Simulation summary

Q: What does RPBE on r2SCAN geometries give for an Y dopant on a Si site in dipalladium silicide (Pd2Si) (P-62m) (lowest-energy inequivalent site, rich limits bounded by the elemental phases or spontaneous vacancy formation, competing compounds not considered) (remark: not checked against measurements)?
A: The dissolution energy of Y from bulk Y (Pd-rich) is -1.93 eV and the dissolution energy of Y from bulk Y (Si-rich) is 0.05 eV.

Task: estimate the optB86b-vdW on r2SCAN geometries result for a Be dopant on an Al site in niobium trialuminide (NbAl3) (I4/mmm) (lowest-energy inequivalent site, rich limits bounded by the elemental phases or spontaneous vacancy formation, competing compounds not considered) (remark: not checked against measurements).
Answer: dissolution energy of Be from bulk Be (Nb-rich) 0.14 eV and dissolution energy of Be from bulk Be (Al-rich) 0.70 eV

Q: What does optB86b-vdW on r2SCAN geometries give for an Ag dopant on a Mo site in molybdenum monocarbide (MoC) (P-6m2) (rich limits from the elemental reference phases or the onset of spontaneous vacancy formation, neglecting secondary compound phases) (remark: not checked against measurements)?
A: The dissolution energy of Ag from bulk Ag (Mo-rich) is 5.08 eV and the dissolution energy of Ag from bulk Ag (C-rich) is 4.63 eV.

Q: What does r²SCAN give for an extra Rh atom in borophosphosilicate glass with three B and two P to 14 Si (charge 0, mean over cells' lowest sites) (remark: not checked against measurements; the glass is a bond-switching model)?
A: The formation energy in the Rh-rich limit (bulk Rh reference) is 3.30 eV and the E_sol (ref. free Rh atom) is -2.11 eV.

Q: What does PBEsol on r2SCAN geometries give for a Ni dopant on a Mo site in trimolybdenum silicide (Mo3Si) (Pm-3n) (rich limits from the elemental reference phases or the onset of spontaneous vacancy formation, neglecting secondary compound phases) (remark: not checked against measurements)?
A: The dissolution energy of Ni from bulk Ni (Mo-rich) is 1.25 eV and the dissolution energy of Ni from bulk Ni (Si-rich) is 0.76 eV.

Q: What does optB86b-vdW on r2SCAN geometries give for a Sb dopant on an Al site in TiAlN2 (I41/amd) (atomically ordered alloy) (remark: not checked against measurements)?
A: The Sb impurity formation energy, referenced to bulk Sb and bulk Al is 7.30 eV.

Task: estimate the RPBE on r2SCAN geometries result for an Ir dopant on a W site in tungsten monocarbide (WC) (P-6m2) (rich limits from the elemental reference phases or the onset of spontaneous vacancy formation, neglecting secondary compound phases) (remark: not checked against measurements).
Answer: dissolution energy of Ir from bulk Ir (W-rich) 1.87 eV and dissolution energy of Ir from bulk Ir (C-rich) 1.47 eV

Task: estimate the r2SCAN+rVV10 on rescaled r2SCAN geometries result for the bound O–vacancy pair, with the vacancy on the W site, in tungsten mononitride (WN) (Pm-3m) (O with 3 W in its coordination shell, host N pushed out of the lattice sites, energy to create the vacancy included, O supplied by O2 gas, W removed to a pure W reservoir) (remark: not checked against measurements).
Answer: energy of solution ΔE_sol (ZPE not included) -0.37 eV and dissolution energy with r2SCAN zero-point correction -0.33 eV

Task: estimate the r2SCAN on r2SCAN+rVV10 geometries result for one NH3 molecule in Si40O70 model of amorphous SiOₓ with x = 1.75 (at the minimum-energy site of one simulation cell, centre 2.4 Å from the closest atom of the guest-free glass, closest contact N···Si = 2.04 Å) (remark: not checked against measurements; the glass is a bond-switching model).
Answer: gas insertion energy E_ins (w.r.t. the free gas, negative for binding) -0.49 eV

Task: estimate the RPBE on r2SCAN geometries result for a Be dopant on an Al site in OsAl (Pm-3m) (remark: not checked against measurements).
Answer: Be impurity formation energy, referenced to bulk Be and bulk Al 1.05 eV

Task: estimate the r²SCAN result for Hf on Al's site in Ni2Al3 (P-3m1) (the lowest of the inequivalent sites) (remark: not checked against measurements).
Answer: Hf impurity formation energy, referenced to bulk Hf and bulk Al 1.05 eV

Q: What does DD-PBE0 on r2SCAN geometries give for Mn dissolved interstitially in a-SiCN:H with 39% H (for q = 0, averaged over cells with only the lowest-energy site of each counted) (remark: not checked against measurements; the glass is a bond-switching model; the glass settled further in some cells)?
A: The E_sol (ref. free Mn atom) is -1.63 eV.

Task: estimate the RPBE on rescaled r2SCAN geometries result for O trapped at a vacancy of C in Ti2CN (I41/amd) (O next to 6 Ti, one N atom moved from its own site to a site of C, including the vacancy's formation, O taken from O2 gas, removed C referred to the pure element) (remark: not checked against measurements).
Answer: energy of solution ΔE_sol (ZPE not included) -3.16 eV and dissolution energy with r2SCAN zero-point correction -3.13 eV

Task: estimate the r²SCAN result for P trapped at a vacancy of Ni in Ni3Si (Pm-3m) (P next to 11 Ni and 1 Si, one Si atom moved from its own site to a site of Ni, including the vacancy's formation, P taken from P2 gas, removed Ni referred to the pure element) (remark: not checked against measurements).
Answer: energy of solution ΔE_sol (ZPE not included) -0.56 eV and ZPE-corrected solution energy -0.54 eV

Q: What does PBEsol on r2SCAN geometries give for an extra Co atom in amorphous Ta2O5 (charge +2, Fermi level at mid-gap, mean over cells' lowest sites) (remark: not checked against measurements; a learned potential made the glass)?
A: The formation energy in the Co-rich limit (bulk Co reference) is 0.42 eV and the E_sol (ref. free Co atom) is -5.41 eV.

Task: estimate the r²SCAN result for interstitial Pt in amorphous TaB2 (inserted into the largest voids, then relaxed, average over sites) (remark: not checked against measurements; a learned potential made the glass).
Answer: formation energy in the Pt-rich limit (bulk Pt reference) 0.48 eV

Q: What does RPBE on r2SCAN geometries give for a Re dopant on a Nb site in niobium diboride (NbB2) (P6/mmm) (remark: not checked against measurements)?
A: The Re impurity formation energy, referenced to bulk Re and bulk Nb is 2.85 eV.

Q: What does PBEsol on r2SCAN geometries give for a Ta dopant on a Ti site in RuTi (Pm-3m) (rich limits from the elemental reference phases or the onset of spontaneous vacancy formation, neglecting secondary compound phases) (remark: not checked against measurements)?
A: The dissolution energy of Ta from bulk Ta (Ru-rich) is -0.87 eV and the dissolution energy of Ta from bulk Ta (Ti-rich) is 0.64 eV.

Q: What does RPBE on r2SCAN geometries give for a Rh dopant on a N site in Ta4N5 (I4/m) (lowest-energy inequivalent site, rich limits bounded by the elemental phases or spontaneous vacancy formation, competing compounds not considered) (remark: not checked against measurements)?
A: The dissolution energy of Rh from bulk Rh (Ta-rich) is 1.15 eV and the dissolution energy of Rh from bulk Rh (N-rich) is 2.56 eV.

Task: estimate the optB86b-vdW on r2SCAN geometries result for a Re dopant on a Zr site in zirconium disilicide (ZrSi2) (Cmcm) (rich limits from the elemental reference phases or the onset of spontaneous vacancy formation, neglecting secondary compound phases) (remark: not checked against measurements).
Answer: dissolution energy of Re from bulk Re (Zr-rich) 3.35 eV and dissolution energy of Re from bulk Re (Si-rich) 1.34 eV

Task: estimate the r²SCAN result for an extra B atom in amorphous Ru80P20 (relaxed from the largest voids, mean over sites) (remark: not checked against measurements; a learned potential made the glass).
Answer: formation energy in the B-rich limit (bulk B reference) -0.48 eV

Q: What does RPBE on r2SCAN geometries give for Ge at an interstitial site in tungsten hemicarbide (W2C) (P-31m) (remark: not checked against measurements)?
A: The Ge defect formation energy (reference: elemental bulk Ge) is 5.23 eV.

Q: What does RPBE on r2SCAN geometries give for a Rh dopant on a Ta site in tantalum(III) nitride (TaN) (P-62m) (lowest-energy inequivalent site) (remark: not checked against measurements; may not be converged with the cell's size)?
A: The Rh impurity formation energy, referenced to bulk Rh and bulk Ta is 3.11 eV.

Q: What does optB86b-vdW on r2SCAN geometries give for Mo at an interstitial site in vanadium aluminium carbide (V2AlC) (P63/mmc) (remark: not checked against measurements; it pushes an atom of Al off its site)?
A: The Mo defect formation energy (reference: elemental bulk Mo) is 4.30 eV.